Simulation summary

According to r2SCAN meta-GGA, a Zn atom (bonded to 6 O; to 5 O without the defect; 3.70 Å from the defect) at interstitial H (charge -1; as H on metal; nearest metals Zn at 1.6 Å, Zn at 1.8 Å, Zn at 2.8 Å, Zn at 3.2 Å and Ga at 3.3 Å) in non-crystalline Ga-Zn oxide of metal composition Ga:Zn = 1:2 (remark: not checked against measurements; a learned potential made the glass; usually not the lowest form at this charge; includes a lasting rearrangement of the glass; without the cell's charged background, about 0.2 eV higher per unit of positive charge; with the core hole its sign may differ) has an initial-state chemical shift of the Zn 1s binding energy from its mean in the defect-free film of -0.07 eV and an initial-state zinc 1s core-electron binding energy minus that of the same atom without the defect of -0.39 eV.
At the r2SCAN meta-GGA level, a Zn atom (bonded to 5 O; 3.64 Å from the defect) at interstitial H (charge -1; as a hydroxyl; nearest metals Ga at 2.4 Å, Zn at 2.5 Å, In at 3.1 Å, Ga at 3.4 Å and Zn at 3.6 Å) in low-density a-InGaZnO4 (ρ = 5.53 g/cm³) (remark: not checked against measurements; a learned potential made the glass; metals trap two of the electrons, and in HSE06 such forms are almost never as stable as charge +1; includes a lasting rearrangement of the glass; without the cell's charged background, about 0.2 eV higher per unit of positive charge; with the core hole its sign may differ) shows an initial-state chemical shift of the Zn 1s binding energy from its mean in the defect-free film of -0.18 eV and an initial-state zinc 1s core-electron binding energy minus that of the same atom without the defect of 0.01 eV.
At the r2SCAN meta-GGA level, a Zn atom (bonded to 3 O; to 4 O without the defect; 1.98 Å from the defect) at an O vacancy (charge 0; the missing O was bonded to 1 Ga and 2 Zn; nearest metals Ga at 1.5 Å, Zn at 1.6 Å, Zn at 2.0 Å, Zn at 3.5 Å and Zn at 3.6 Å) in amorphous 1:1:2 indium-gallium-zinc oxide (remark: not checked against measurements; a learned potential made the glass; with the core hole its sign may differ) shows an initial-state chemical shift of the Zn 1s binding energy from its mean in the defect-free film of 0.39 eV and an initial-state zinc 1s core-electron binding energy minus that of the same atom without the defect of 0.94 eV.
According to r2SCAN meta-GGA, a Zn atom (bonded to 4 O; 3.21 Å from the defect) at interstitial H (charge -1; as H on metal; nearest metals In at 1.8 Å, In at 2.0 Å, In at 3.0 Å, Ga at 3.0 Å and Zn at 3.2 Å) in amorphous 2:1:2 indium-gallium-zinc oxide (remark: not checked against measurements; a learned potential made the glass; usually not the lowest form at this charge; without the cell's charged background, about 0.2 eV higher per unit of positive charge; with the core hole its sign may differ) has an initial-state chemical shift of the Zn 1s binding energy from its mean in the defect-free film of 0.24 eV and an initial-state zinc 1s core-electron binding energy minus that of the same atom without the defect of -0.04 eV.
According to r2SCAN meta-GGA, a Zn atom (bonded to 3 O and 1 H; to 4 O without the defect; 1.82 Å from the defect) at an O vacancy holding one H (charge +1; as H on metal; the missing O was bonded to 2 In and 2 Zn; nearest metals Zn at 1.8 Å, Zn at 1.9 Å, In at 2.0 Å, In at 2.6 Å and In at 3.7 Å) in amorphous In-Ga-Zn oxide (In:Ga:Zn = 4:2:3) (remark: not checked against measurements; a learned potential made the glass; without the cell's charged background, about 0.2 eV higher per unit of positive charge; with the core hole its sign may differ) has an initial-state chemical shift of the Zn 1s binding energy from its mean in the defect-free film of 0.45 eV and an initial-state zinc 1s core-electron binding energy minus that of the same atom without the defect of 0.89 eV.
At the r2SCAN meta-GGA level, a Zn atom (bonded to 4 O and 1 H; to 5 O without the defect; 1.83 Å from the defect) at interstitial H (charge -1; as H on metal; nearest metals Zn at 1.7 Å, Zn at 1.8 Å, Zn at 2.4 Å, Zn at 2.6 Å and Zn at 2.6 Å) in amorphous 1:1:4 indium-gallium-zinc oxide (remark: not checked against measurements; a learned potential made the glass; usually not the lowest form at this charge; without the cell's charged background, about 0.2 eV higher per unit of positive charge; with the core hole its sign may differ) shows an initial-state chemical shift of the Zn 1s binding energy from its mean in the defect-free film of 0.38 eV and an initial-state zinc 1s core-electron binding energy minus that of the same atom without the defect of 0.21 eV.
At the r2SCAN meta-GGA level, a Zn atom (bonded to 4 O; 2.14 Å from the defect) at an O vacancy (charge 0; the missing O was bonded to 1 In, 1 Ga and 2 Zn; nearest metals Ga at 1.5 Å, In at 2.0 Å, Zn at 2.1 Å, Zn at 2.8 Å and Zn at 2.9 Å) in amorphous 5:1:6 indium-gallium-zinc oxide (remark: not checked against measurements; a learned potential made the glass; with the core hole its sign may differ) shows an initial-state chemical shift of the Zn 1s binding energy from its mean in the defect-free film of 0.61 eV and an initial-state zinc 1s core-electron binding energy minus that of the same atom without the defect of 0.28 eV.
At the r2SCAN meta-GGA level, a Zn atom (bonded to 4 O; 2.39 Å from the defect) at an O vacancy holding one H (charge +1; as H on metal; the missing O was bonded to 1 In and 3 Zn; nearest metals Zn at 1.9 Å, Zn at 2.0 Å, In at 2.3 Å, Zn at 2.4 Å and Zn at 3.1 Å) in amorphous In-Zn oxide (In:Zn = 1:3) (remark: not checked against measurements; a learned potential made the glass; without the cell's charged background, about 0.2 eV higher per unit of positive charge; with the core hole its sign may differ) shows an initial-state chemical shift of the Zn 1s binding energy from its mean in the defect-free film of 0.48 eV and an initial-state zinc 1s core-electron binding energy minus that of the same atom without the defect of 0.62 eV.
According to r2SCAN meta-GGA, a Zn atom (bonded to 4 O; 3.43 Å from the defect) at an O vacancy (charge 0; the missing O was bonded to 3 In and 1 Zn; nearest metals Zn at 1.8 Å, In at 2.0 Å, In at 2.5 Å, In at 2.7 Å and Zn at 2.8 Å) in non-crystalline In-Zn oxide of metal composition In:Zn = 1:1 (remark: not checked against measurements; a learned potential made the glass; with the core hole its sign may differ) has an initial-state chemical shift of the Zn 1s binding energy from its mean in the defect-free film of 0.30 eV and an initial-state zinc 1s core-electron binding energy minus that of the same atom without the defect of -0.04 eV.
At the r2SCAN meta-GGA level, a Zn atom (bonded to 4 O; 3.60 Å from the defect) at an O vacancy (charge 0; the missing O was bonded to 3 Ga; nearest metals Ga at 1.5 Å, Ga at 1.9 Å, Ga at 2.5 Å, Ga at 3.1 Å and Ga at 3.5 Å) in non-crystalline Ga-Zn oxide of metal composition Ga:Zn = 5:1 (remark: not checked against measurements; a learned potential made the glass; with the core hole its sign may differ) shows an initial-state chemical shift of the Zn 1s binding energy from its mean in the defect-free film of 0.13 eV and an initial-state zinc 1s core-electron binding energy minus that of the same atom without the defect of -0.15 eV.
According to r2SCAN meta-GGA, a Zn atom (neighbours O at 1.96, 1.98, 2.01 and 2.05 Å; nearest metal Zn at 3.05 Å; 2.05 Å from the defect) at an O vacancy (charge +2; the missing O was bonded to 1 Ga and 3 Zn; nearest metals Zn at 2.1 Å, Zn at 2.4 Å, Ga at 2.5 Å, Ga at 2.9 Å and Zn at 3.2 Å) in amorphous 1:3:6 indium-gallium-zinc oxide (remark: not checked against measurements; a learned potential made the glass; the structure isn't a minimum in HSE06; includes a lasting rearrangement of the glass; without the cell's charged background, about 0.2 eV higher per unit of positive charge; with the core hole its sign may differ) has an initial-state chemical shift of the Zn 1s binding energy from its mean in the defect-free film of 0.02 eV and an initial-state zinc 1s core-electron binding energy minus that of the same atom without the defect of -0.59 eV.
According to r2SCAN meta-GGA, a Zn atom (bonded to 4 O; 3.95 Å from the defect) at an O vacancy holding one H (charge -1; as H on metal; the missing O was bonded to 1 In, 1 Ga and 1 Zn; nearest metals In at 2.2 Å, In at 2.6 Å, Ga at 3.3 Å, Zn at 3.6 Å and Ga at 3.8 Å) in amorphous In-Ga-Zn oxide (In:Ga:Zn = 2:1:1) (remark: not checked against measurements; a learned potential made the glass; it may ionize in a larger cell; metals trap two of the electrons, and in HSE06 such forms are almost never as stable as charge +1; includes a lasting rearrangement of the glass; without the cell's charged background, about 0.2 eV higher per unit of positive charge; with the core hole its sign may differ) has an initial-state chemical shift of the Zn 1s binding energy from its mean in the defect-free film of -0.17 eV and an initial-state zinc 1s core-electron binding energy minus that of the same atom without the defect of -0.11 eV.
According to r2SCAN meta-GGA, a Zn atom (bonded to 4 O; 2.93 Å from the defect) at an O vacancy (charge +2; the missing O was bonded to 3 In; nearest metals In at 2.1 Å, In at 2.3 Å, In at 2.9 Å, Zn at 2.9 Å and Zn at 3.1 Å) in non-crystalline In-Zn oxide of metal composition In:Zn = 1:5 (remark: not checked against measurements; a learned potential made the glass; includes a lasting rearrangement of the glass; without the cell's charged background, about 0.2 eV higher per unit of positive charge; with the core hole its sign may differ) has an initial-state chemical shift of the Zn 1s binding energy from its mean in the defect-free film of -0.04 eV and an initial-state zinc 1s core-electron binding energy minus that of the same atom without the defect of -0.25 eV.
According to r2SCAN meta-GGA, a Zn atom (bonded to 3 O and 1 H; to 4 O without the defect; 1.75 Å from the defect) at interstitial H (charge -1; as H on metal; nearest metals Zn at 1.6 Å, Zn at 1.7 Å, Zn at 2.2 Å, Zn at 2.8 Å and Zn at 3.2 Å) in non-crystalline Ga-Zn oxide of metal composition Ga:Zn = 1:5 (remark: not checked against measurements; a learned potential made the glass; usually not the lowest form at this charge; includes a lasting rearrangement of the glass; without the cell's charged background, about 0.2 eV higher per unit of positive charge; with the core hole its sign may differ) has an initial-state chemical shift of the Zn 1s binding energy from its mean in the defect-free film of 0.07 eV and an initial-state zinc 1s core-electron binding energy minus that of the same atom without the defect of 0.55 eV.
At the r2SCAN meta-GGA level, a Zn atom (bonded to 5 O; 3.78 Å from the defect) at interstitial H (charge +1; as a hydroxyl; nearest metals In at 2.4 Å, Zn at 2.5 Å, In at 2.6 Å, Zn at 2.9 Å and In at 3.2 Å) in non-crystalline In-Zn oxide of metal composition In:Zn = 5:1 (remark: not checked against measurements; a learned potential made the glass; without the cell's charged background, about 0.2 eV higher per unit of positive charge; with the core hole its sign may differ) shows an initial-state chemical shift of the Zn 1s binding energy from its mean in the defect-free film of -0.04 eV and an initial-state zinc 1s core-electron binding energy minus that of the same atom without the defect of 0.03 eV.
At the r2SCAN meta-GGA level, a Zn atom (bonded to 5 O; 3.36 Å from the defect) at interstitial H (charge -1; as H on metal; nearest metals In at 1.7 Å, Ga at 2.5 Å, Ga at 2.6 Å, Ga at 3.3 Å and Ga at 3.3 Å) in amorphous In-Ga-Zn oxide (In:Ga:Zn = 2:2:1) (remark: not checked against measurements; a learned potential made the glass; the structure isn't a minimum in HSE06; usually not the lowest form at this charge; without the cell's charged background, about 0.2 eV higher per unit of positive charge; with the core hole its sign may differ) shows an initial-state chemical shift of the Zn 1s binding energy from its mean in the defect-free film of 0.35 eV and an initial-state zinc 1s core-electron binding energy minus that of the same atom without the defect of -0.10 eV.
According to r2SCAN meta-GGA, a Zn atom (bonded to 4 O; 2.55 Å from the defect) at interstitial H (charge -1; as a hydroxyl; nearest metals Zn at 2.6 Å, Zn at 2.6 Å, Zn at 2.6 Å, Zn at 2.7 Å and Zn at 2.7 Å) in non-crystalline Ga-Zn oxide of metal composition Ga:Zn = 2:1 (remark: not checked against measurements; a learned potential made the glass; metals trap two of the electrons, and in HSE06 such forms are almost never as stable as charge +1; includes a lasting rearrangement of the glass; without the cell's charged background, about 0.2 eV higher per unit of positive charge; with the core hole its sign may differ) has an initial-state chemical shift of the Zn 1s binding energy from its mean in the defect-free film of -0.15 eV and an initial-state zinc 1s core-electron binding energy minus that of the same atom without the defect of 0.10 eV.
At the r2SCAN meta-GGA level, a Zn atom (bonded to 4 O; 2.44 Å from the defect) at interstitial H (charge +1; as a hydroxyl; nearest metals Ga at 2.3 Å, Zn at 2.4 Å, Ga at 3.3 Å, Zn at 3.3 Å and Zn at 3.4 Å) in amorphous 1:3:2 indium-gallium-zinc oxide (remark: not checked against measurements; a learned potential made the glass; without the cell's charged background, about 0.2 eV higher per unit of positive charge; with the core hole its sign may differ) shows an initial-state chemical shift of the Zn 1s binding energy from its mean in the defect-free film of 0.02 eV and an initial-state zinc 1s core-electron binding energy minus that of the same atom without the defect of 0.14 eV.
At the r2SCAN meta-GGA level, a Zn atom (bonded to 4 O; 2.92 Å from the defect) at an O vacancy (charge +2; the missing O was bonded to 1 Ga and 3 Zn; nearest metals Zn at 2.2 Å, Zn at 2.4 Å, Ga at 2.7 Å, Zn at 2.9 Å and In at 3.5 Å) in amorphous 1:2:1 indium-gallium-zinc oxide (remark: not checked against measurements; a learned potential made the glass; without the cell's charged background, about 0.2 eV higher per unit of positive charge; with the core hole its sign may differ) shows an initial-state chemical shift of the Zn 1s binding energy from its mean in the defect-free film of 0.37 eV and an initial-state zinc 1s core-electron binding energy minus that of the same atom without the defect of 0.61 eV.
At the r2SCAN meta-GGA level, a Zn atom (bonded to 4 O; 3.57 Å from the defect) at an O vacancy (charge 0; the missing O was bonded to 1 In, 1 Ga and 2 Zn; nearest metals Ga at 1.7 Å, In at 1.9 Å, Zn at 2.0 Å, Zn at 2.6 Å and Ga at 2.8 Å) in amorphous 2:1:3 indium-gallium-zinc oxide (remark: not checked against measurements; a learned potential made the glass; it may ionize in a larger cell; with the core hole its sign may differ) shows an initial-state chemical shift of the Zn 1s binding energy from its mean in the defect-free film of 0.25 eV and an initial-state zinc 1s core-electron binding energy minus that of the same atom without the defect of 0.22 eV.
At the r2SCAN meta-GGA level, a Zn atom (bonded to 3 O; to 4 O without the defect; 2.23 Å from the defect) at interstitial H (charge -1; as a hydroxyl; nearest metals Zn at 2.2 Å, In at 2.4 Å, In at 2.6 Å, In at 2.7 Å and Ga at 3.0 Å) in amorphous 3:1:2 indium-gallium-zinc oxide (remark: not checked against measurements; a learned potential made the glass; metals trap two of the electrons, and in HSE06 such forms are almost never as stable as charge +1; without the cell's charged background, about 0.2 eV higher per unit of positive charge; with the core hole its sign may differ) shows an initial-state chemical shift of the Zn 1s binding energy from its mean in the defect-free film of 0.50 eV and an initial-state zinc 1s core-electron binding energy minus that of the same atom without the defect of 0.42 eV.
At the r2SCAN meta-GGA level, a Zn atom (bonded to 5 O; to 4 O without the defect; 3.31 Å from the defect) at an O vacancy (charge +2; the missing O was bonded to 2 In and 2 Ga; nearest metals Ga at 2.2 Å, In at 2.3 Å, In at 2.5 Å, Ga at 2.8 Å and Zn at 3.3 Å) in amorphous 4:1:1 indium-gallium-zinc oxide (remark: not checked against measurements; a learned potential made the glass; includes a lasting rearrangement of the glass; without the cell's charged background, about 0.2 eV higher per unit of positive charge; with the core hole its sign may differ) shows an initial-state chemical shift of the Zn 1s binding energy from its mean in the defect-free film of 0.32 eV and an initial-state zinc 1s core-electron binding energy minus that of the same atom without the defect of -0.08 eV.